First-principles data

Ir2La3PtSn3 [#157], indium replacing tin, 1 in 9 by optPBE-vdW => density of states within about 0.4 eV of the Fermi level 0.538 states/eV per atom
B5N4As [Imm2], Zn substituting for B (next to 3 N), 10% Zn by TASK => density of states within about 0.4 eV of the Fermi level 0.020 states/eV per atom
ordered PtS1.5Se0.5 [#11], 2D sheet, 1 layer by HSE06+D3 => theoretical band gap 2.35 eV
S4SnV [#14], neutral sulfur vacancy (next to 1 S and 1 V), 24-atom cell, from the pure elements by BLYP (remark: doubtful: it includes the strain energy of another functional's geometry) => formation energy -0.76 eV
MgPdRhSc [#216], (110) surface, 8.9 Å film by HISS => theoretical band gap 0.00 eV
Zr4ZnO2 [P21/m], neutral Zr-on-Zn antisite, 28-atom cell, from the pure elements by r²SCAN => formation energy 2.34 eV
YZn2Zr, (110) slab, about 7 Å thick (on the ordered crystal's own axes) by HSE06 => density of states within about 0.2 eV of the Fermi level 0.849 states/eV per atom
scheelite O4SrW, lutetium replacing strontium, 10% Lu by r2SCAN+rVV10 => net spin moment of the cell 1 μB
Al7Au16Ge [#65], middle pair by r²SCAN => density of states within about 0.4 eV of the Fermi level 0.235 states/eV per atom, interaction energy of the pair (negative for attraction) -0.031 eV
Mg2O4Si [#36], molybdenum replacing silicon, 1 in 6 by PBEsol => net spin moment of the cell 2 μB
Co3Si2Zr [#191] by r2SCAN+SOC => density of states within about 0.4 eV of the Fermi level 0.564 states/eV per atom
PPt5Tl [#123], neutral nitrogen interstitial, 28-atom cell, from the pure elements by PET-OMat-S (machine-learned potential) => formation energy 2.43 eV
Al3SbAs2 [Cmcm] by OFR2 => formation energy -0.18 eV per atom
ordered W0.5Mo0.5Ge0.5Si1.5 [#123], tantalum replacing tungsten (next to 2 Ge and 8 Si), 1 in 8 by HISS => density of states within about 0.4 eV of the Fermi level 0.110 states/eV per atom
Mg2S3Zn [#9] by HSE06 => theoretical widest gap near the Fermi level 4.069 eV, theoretical gap between filled and empty levels 4.069 eV
AlAs4S16Sc3 [#82] by r²SCAN => electron effective mass 0.82 electron masses
Cd2ZnS3 [P63mc], (10-10) surface, 10.4 Å film by HSE06 => ionization energy 6.47 eV
N6Sr [#70], silicon replacing nitrogen (3-fold site), 1 in 36 by r²SCAN => substitution energy 2.82 eV
AlNi2Pt3 [#65], (010) surface, 11.6 Å film by HSE06 (remark: doubtful: the cells may be in different spin or electronic states, so their differences needn't come from the stated change) => largest spin moment on one atom 1.387 μB
Sn2SrTe3 [#12], (010) surface, 20.5 Å film by HISS => theoretical band gap 0.44 eV
RuNi3Al4 [Cmmm] by rev-vdW-DF2 => density of states within about 0.4 eV of the Fermi level 0.464 states/eV per atom
Ni12Si7Zr2 [#147], copper replacing silicon (6-fold site), 1 in 14 by rVV10 (remark: doubtful: the average over energy may be far from the value at the Fermi level itself, and can even change the other way) => density of states within about 0.4 eV of the Fermi level 0.569 states/eV per atom
La2W2O9 [P-1] by r2SCAN0 => theoretical widest gap near the Fermi level 5.677 eV, theoretical gap between filled and empty levels 5.677 eV
Pt2CuGa [I4/mmm], (100) surface, 7.9 Å film by PET-MAD-S 1.6 (machine-learned potential) => surface energy 1.85 J/m²
BCsH4 [#216], (001) surface, 14.4 Å film by HLE16 => theoretical smallest direct gap 6.653 eV
ordered Ga0.25Al0.75As0.25Sb0.75 [#156], (11-20) surface, 10.7 Å film by sX-LDA => theoretical smallest direct gap 1.314 eV
La3TiAl2O9 [Cmmm] by r²SCAN => lattice constant a 5.409 Å, lattice constant b 16.27 Å, lattice constant c 3.867 Å
Au3Sc4Sn [#166] by r²SCAN => formation energy -0.81 eV per atom
Ge2Si8TaW4 [#139], aluminum replacing silicon (site 2 of 4), 12.5% Al by r²SCAN => lattice constant a 3.240 Å, lattice constant c 40.24 Å, mean distance from the doped site to its 10 nearest neighbours 2.676 Å, change in volume per atom 1.128 %
Ir2MgSn2 [#164], (10-10) surface, 11.6 Å film by r2SCAN+SOC => work function 4.65 eV
AuBaMg [#157], neutral native magnesium interstitial, 27-atom cell, from the pure elements by MACE-MPA-0 (machine-learned potential) => formation energy 1.54 eV
MgHg2O3 [P1] by r2SCAN+D3(BJ) => electron effective mass 0.81 electron masses